{"formula": "wurtzite cadmium selenide", "case": "+1.5% strain applied along the [0001] axis", "xc": "LAK", "E(ε) − E(0) [meV/atom]": 1.350, "uniaxial stress (+ tensile, − compressive) [GPa]": 1.034}
{"formula": "GeN₈Si₅", "sg": "No. 6", "case": "(001) plane strained biaxially by +1.5%", "xc": "MACE-MPA-0+D3(BJ) (machine-learned potential)", "E(ε) − E(0) [meV/atom]": 6.454, "mean in-plane stress (negative in compression) [GPa]": 6.294}
{"formula": "Pb₃S₂Se", "sg": "No. 12", "case": "applied [001]–[010] shear of +4.5%", "xc": "PET-OMat-S (machine-learned potential)", "E(ε) − E(0) [meV/atom]": 2.625, "stress in shear [GPa]": 0.682}
{"formula": "GeO₆Si₂", "sg": "No. 21", "case": "+1% strain applied along the [001] axis", "xc": "GGA-PBEsol", "E(ε) − E(0) [meV/atom]": 0.342, "uniaxial stress (+ tensile, − compressive) [GPa]": 0.783}